formula; system; theory; remark; result
N on O's site in amorphous InGaZnO4 of low density (5.24 g/cm³); at an O site originally bonded to Ga at 1.82 Å, Zn at 1.90 Å, In at 2.11 Å, Fermi level at the conduction band minimum, against ½N2 and ½O2; r²SCAN; "a learned potential made the glass; not checked against measurements, and a related check on crystals missed; a single hole may be bound too weakly; one site in one model"; E^f (q = 0) 4.57 eV
Mo(OH)Cl4* on Mo(111); -; rev-vdW-DF2; "this method missed its lab check; some starts fell apart, so it may be short-lived"; formation energy referenced to solid Mo and gas-phase HCl, H2O and H2 -7.55 eV
oxygen interstitial (O_i) in a-In-Ga-Zn-O with In:Ga:Zn = 5:1:6; at a site where it rests at charge 0 as a peroxide ion, with O bonded to In at 2.17 Å, Zn at 2.21 Å, In at 2.55 Å, and O bonded to In at 2.13 Å, In at 2.38 Å, In at 2.41 Å, Fermi level at the conduction band minimum, against ½O2; HSE; "a learned potential made the glass; not checked against measurements, and a related check on crystals missed; one site in one model"; "E^f (q = 0) 0.53 eV; E^f (q = -2) -0.48 eV"
N_O defect in amorphous Ga2O3; relative to half a molecule each of N2 and O2, electron chemical potential at the CBM, O site originally bonded to Ga at 1.82, 1.91 and 1.95 Å; r²SCAN; "a learned potential made the glass; not checked against measurements, and a related check on crystals missed; a single hole may be bound too weakly; one site in one model"; E^f (q = 0) 4.75 eV
Co(PF3)2 adsorbed on Al/Co-terminated CoAl(110); -; RPBE//rev-vdW-DF2; the same calculation in rev-vdW-DF2 missed its lab check; formation energy referenced to solid Co and gas-phase HF, PH3 and H2 -2.83 eV
MoO adsorbed on the O-precovered (12.1 nm⁻²), Si-terminated (112) surface of tetragonal MoSi2; simulation cell of 1.24 nm² in the surface plane; rev-vdW-DF2; "this method missed its lab check on clean surfaces; the surface itself rearranges; the layer rearranges into a higher form than its reference, and a lower one may exist; an adsorbed atom has sunk below the surface; the layer has a lower arrangement that the search missed; may include a further rebuilding of the surface"; "formation energy (reference species: Mo(s), H2O(g), H2(g)) 0.83 eV; change in adsorption energy relative to the clean surface (positive = weaker binding) 1.45 eV"
CHCHCHCHCHC* on N/Ti-terminated TiN(100); -; optB88-vdW//rev-vdW-DF2; the same calculation in rev-vdW-DF2 missed its lab check; formation energy ΔEf with respect to gaseous CH4 and H2 8.30 eV
carbon adatom on oxygen-precovered rhodium (111) (13.9 × 10¹⁴ O atoms/cm²); simulation cell of 1.01 nm² in the surface plane; optB88-vdW//rev-vdW-DF2; "the same calculation in rev-vdW-DF2 missed its lab check on clean surfaces; an adsorbed atom has sunk below the surface"; "formation energy ΔEf with respect to gaseous CH4 and H2 2.17 eV; change in adsorption energy relative to the clean surface (positive = weaker binding) 0.70 eV"
one added water molecule (whole or as two hydroxyls) in amorphous In-Ga-Zn oxide (In:Ga:Zn = 1:2:1); at a site beside a void where it rests at charge 0 as two hydroxyls, with O bonded to Ga at 1.94 Å, Zn at 2.23 Å, In at 2.29 Å, and O bonded to Ga at 2.10 Å, Ga at 2.13 Å, Zn at 2.44 Å, Fermi level at the conduction band minimum, against water vapour; DD-PBE0; "a learned potential made the glass; not checked against measurements, and a related check on crystals missed; without dispersion; one site in one model"; E^f (q = 0) -0.31 eV
nitrogen vacancy near the Si3N4/Si(111) interface; 2.2 Å from interface 2 on the amorphous Si3N4 side, bonded to 3 Si atoms, EF at the valence-band top of Si, relative to molecular N2; HSE; "one site in one model; not checked against measurements"; "defect formation energy E_f for q = +1 4.14 eV; defect formation energy E_f for q = 0 5.12 eV; defect formation energy E_f for q = -1 4.70 eV"
CH3CCHCCH adsorbed on Co/Si-terminated CoSi(100); -; RPBE//rev-vdW-DF2; the same calculation in rev-vdW-DF2 missed its lab check; formation energy ΔEf with respect to gaseous CH4 and H2 6.30 eV
interstitial O in amorphous In-Zn oxide (In:Zn = 1:5); at a site where it rests at charge 0 as a peroxide ion, with O bonded to In at 2.19 Å, Zn at 2.32 Å, and O bonded to Zn at 1.99 Å, Zn at 2.02 Å, In at 2.34 Å, Fermi level at the conduction band minimum, against ½O2; HSE06 (relaxed in HSE06); "a learned potential made the glass; not checked against measurements, and a related check on crystals missed; one site in one model"; "E^f (q = -1) -0.24 eV; E^f (q = -2) -1.32 eV"
ring-C6 adsorbed on Ru(0001); ring-C6: a ring of bare carbon atoms; rev-vdW-DF2; this method missed its lab check; formation energy ΔEf with respect to gaseous CH4 and H2 9.52 eV
SiHF2 adsorbed on Ni-terminated δ-Ni2Si(100) (axes b < a < c); -; rev-vdW-DF2; this method missed its lab check; formation energy relative to HF(g), SiH4(g) and H2(g) -3.92 eV
CNH2 adsorbed on the Al-terminated θ-CuAl2(001) surface; -; r2SCAN+rVV10//rev-vdW-DF2; the same calculation in rev-vdW-DF2 missed its lab check; formation energy relative to CH4(g), NH3(g) and H2(g) 1.87 eV
CCCC on the Si-terminated PtSi(011) surface (axes b < a < c); -; optB88-vdW//rev-vdW-DF2; the same calculation in rev-vdW-DF2 missed its lab check; formation energy ΔEf with respect to gaseous CH4 and H2 7.66 eV
Cl-for-O substitution in amorphous In-Zn oxide with 1 In to every 2 Zn; site-averaged, EF at the CBM, relative to ½Cl2 and ½O2; r²SCAN; "a learned potential made the glass; not checked against measurements; some of its traps are shallow in r2SCAN, and may ionise in a larger cell"; E^f (q = -1) 2.91 eV
Ni(CH2CHCH2)Cp adsorbed on Al/Ni-terminated NiAl(110); -; rev-vdW-DF2; this method missed its lab check; "formation energy (against Ni(CH2CHCH2)Cp(g)) -0.60 eV; formation energy (reference species: Ni(s), CH4(g), H2(g)) 9.20 eV"
F-for-O substitution in amorphous In-Zn oxide with 2 In to every 1 Zn; O site originally coordinated by three In (2.09, 2.22, 2.25 Å) and one Zn (2.47 Å), EF at the CBM, referenced to ½F2 and ½O2; HISS; "a learned potential made the glass; not checked against measurements; one site in one model; includes a lasting rearrangement of the glass"; E^f (q = +1) -1.37 eV
O interstitial in amorphous In-Ga-O (In:Ga = 1:2); peroxide configuration when the defect charge is 0, one O coordinated to Ga at 1.91 and 1.94 Å, the other to Ga at 1.99 and 2.03 Å, Fermi energy at the conduction band edge, relative to ½O2; HISS; "a learned potential made the glass; not checked against measurements, and a related check on crystals missed; one site in one model"; "E^f (q = 0) 1.01 eV; E^f (q = -2) -1.79 eV"
CH2NH2 adsorbed on the (131) surface of C54-phase TiSi2 with mixed Si/Ti termination (lattice parameters a < b < c); -; rev-vdW-DF2; this method missed its lab check; formation energy relative to CH4(g), NH3(g) and H2(g) 0.03 eV
Cl_O defect in amorphous In2O3; relative to half a molecule each of Cl2 and O2, electron chemical potential at the CBM, O site originally bonded to In at 2.09, 2.14 and 2.17 Å; r²SCAN; "a learned potential made the glass; not checked against measurements; one site in one model"; E^f (q = +1) 0.41 eV
CHOH adsorbate on Al-terminated γ-TiAl (110); -; rev-vdW-DF2; "this method missed its lab check; some starts fell apart, so it may be short-lived"; formation energy relative to CH4(g), H2O(g) and H2(g) 1.50 eV
CH3N adsorbed on Si-terminated Mo3Si(110); -; rev-vdW-DF2; this method missed its lab check; formation energy relative to CH4(g), NH3(g) and H2(g) 0.37 eV